{"formula": "ordered Zr0.2Ti0.8N", "sg": "I4/m, tetragonal", "case": "under uniaxial strain of -4.5% in the [100] direction", "xc": "PBEsol", "cell length c [Å]": 4.329, "calculated density [g/cc]": 6.100, "⟨dNN⟩ [Å]": 2.041, "shortest N–X distance (X in the first shell) [Å]": 1.997, "maximum distance from N to its first-shell neighbors [Å]": 2.205, "mean transverse normal strain [%]": 1.022}